DFT results

β-Si3N4 (P63/m), P on Si's site next to Ti on Si's site, charge -2, spin 1/2, about C1 symmetry, nucleus: Si with 4 N at 1.68 to 1.75 Å, 3.1 Å from the atom with the most spin, the higher in isotropic coupling's size of 2 such by DD-PBE0 on HSE06 geometries → net unpaired spin inside the atomic Voronoi polyhedron 0.006 electrons
m-HfO2, nearest-neighbor Al_Hf–Cu_i pair, charge +3, spin 1/2, about C1 symmetry, nucleus: Hf with 7 O at 2.02 to 2.21 Å, 2.18 Å from the atom with the most spin by DD-PBE0 on HSE06 geometries → net unpaired spin inside the atomic Voronoi polyhedron -0.011 electrons
HfO4Zr (Pc), Co_Hf, polar orthorhombic phase, Hf and Zr in alternate (001) planes, charge -3, spin 1, about C1 symmetry, nucleus: Zr with 7 O at 1.97 to 2.29 Å, 3.15 Å from the atom with the most spin by r²SCAN on HSE06 geometries → net unpaired spin inside the atomic Voronoi polyhedron -0.039 electrons
rock-salt MgO, Ti_Mg, charge +1, spin 1/2, about D4h symmetry, nucleus: Ti with 6 O at 2.01 to 2.09 Å, part of the defect and with the most spin by r²SCAN on HSE06 geometries → net unpaired spin inside the atomic Voronoi polyhedron 0.881 electrons
alpha-Al2O3, nearest-neighbor Hf_Al–Zr_Al pair, charge -1, spin 1/2, about C1 symmetry, nucleus: Zr with 6 O at 2.08 to 2.23 Å, part of the defect and with the most spin by r²SCAN on HSE06 geometries → net unpaired spin inside the atomic Voronoi polyhedron 0.379 electrons
cubic GaP, nearest-neighbor Mg_Ga–Mg_Ga pair, charge -1, spin 1/2, about C2v symmetry, nucleus: P with 4 Ga at 2.35 to 2.37 Å, 3.76 Å from the atom with the most spin, mean of 4 alike by r²SCAN on HSE06 geometries (remark: probably depends on the cell's size) → net unpaired spin inside the atomic Voronoi polyhedron 0.022 electrons
rutile SnO2 (P42/mnm), Zn on Sn's site, charge +1, spin 3/2, about Cs symmetry, nucleus: Sn with 6 O at 2.01 to 2.15 Å, 2.15 Å from the atom with the most spin, mean of 2 alike by HSE06 hybrid DFT (remark: a lower, rearranged state exists) → net unpaired spin inside the atomic Voronoi polyhedron -0.006 electrons, site-projected net spin of s character (PAW sphere) -0.004 electrons, l = 1 component of the spin population in the atom's PAW sphere -0.007 electrons, d-projected spin magnetization within the atom's PAW sphere -0.002 electrons, f-orbital spin population in the atom's PAW sphere 0.001 electrons
diamond-cubic Ge (Fd-3m), Ga on Ge's site next to N on Ge's site, at the measured lattice, charge -1, spin 1/2, about C3v symmetry, nucleus: Ga with 1 N at 2.14 Å and 3 Ge at 2.48 Å, part of the defect, 3.4 Å from the atom with the most spin by HSE06 hybrid DFT (remark: the cell is far too small for this state; sensitive to the k-mesh) → net unpaired spin inside the atomic Voronoi polyhedron 0.027 electrons, site-projected net spin of s character (PAW sphere) -0.001 electrons, l = 1 component of the spin population in the atom's PAW sphere 0.016 electrons
3C-SiC (F-43m), W on Si's site, 3C polytype, charge +1, spin 1/2, about D2d symmetry, nucleus: Si with 4 C at 1.88 to 1.89 Å, 5.34 Å from the atom with the most spin, mean of 8 alike by r²SCAN on HSE06 geometries → net unpaired spin inside the atomic Voronoi polyhedron 0.001 electrons
wurtzite AlN (P63mc), O on N's site next to Zr on Al's site, charge -1, spin 1/2, about Cs symmetry, nucleus: Zr with 1 O at 2.11 Å and 4 N at 2.11 to 2.80 Å, part of the defect and with the most spin by PBEsol on HSE06 geometries → net unpaired spin inside the atomic Voronoi polyhedron 0.455 electrons
c-Si, nearest-neighbor S_Si–H_i pair, charge 0, spin 1/2, about C3v symmetry, nucleus: Si with 4 Si at 2.35 to 2.37 Å, 3.81 Å from the atom with the most spin, mean of 6 alike by HSE06 hybrid DFT (remark: the cell is far too small for this state) → net unpaired spin inside the atomic Voronoi polyhedron 0.015 electrons, site-projected net spin of s character (PAW sphere) 0.002 electrons, l = 1 component of the spin population in the atom's PAW sphere 0.002 electrons, d-projected spin magnetization within the atom's PAW sphere 0.001 electrons
zircon-type O4SiZr, nearest-neighbor La_Zr–La_Zr pair, charge -1, spin 1/2, about Cs symmetry, nucleus: La with 8 O at 2.29 to 2.53 Å, part of the defect, 2.41 Å from the atom with the most spin by PBEsol on HSE06 geometries → net unpaired spin inside the atomic Voronoi polyhedron 0.017 electrons